Calculated properties

| formula | symmetry | system | method | remark | DOS within ~0.4 eV of EF [states/eV per atom] |
|---|---|---|---|---|---|
| Ca₂Cu₄Ge₄Y | C2/m, No. 12 | - | SOGGA11 | - | 0.408 |
| AgPd₄Sc₃ | R3̄m, No. 166 | neutral Sc vacancy (VSc) (14-fold site), 32-atom cell | r2SCAN+SOC | - | 0.539 |
| Sc2SbBi | P63/mmc | - | r2SCAN+SOC | doubtful | 0.235 |
| Mg₃Pd₂Pt | P4/mmm, No. 123 | - | MVS | - | 0.263 |